Compound	Case	Method	Remark	Result
amorphous SiOₓ with x = 1.75 (modelled as Si40O70)	reaction Si-O + HBr → Si-Br + H-O of one molecule with one Si-O bond, at one 1.65 Å bond picked for a low transition state, with the attacked Si bonded to 3 O and 1 Si, and the leaving O to 2 Si at an angle of 135° to the bond, before the molecule comes	r2SCAN+rVV10	the glass is a bond-switching model	Bader charge of the attacked Si 2.45 e; Bader charge of the leaving O -1.64 e
amorphous Si40O40N18C10H14 cell representing SiOCN with 11 at.% H	reaction Si-O + HBr → Si-Br + H-O of one molecule with one Si-O bond, at one 1.64 Å bond picked as typical, with the attacked Si bonded to 2 O and 2 C, and the leaving O to 2 Si at an angle of 120° to the bond, in the product	r2SCAN+rVV10	the glass is a bond-switching model	Bader charge of the attacked Si 2.79 e; Bader charge of the leaving O -1.46 e; Bader charge of the molecule's Br -0.66 e; Bader charge of the transferred H 0.65 e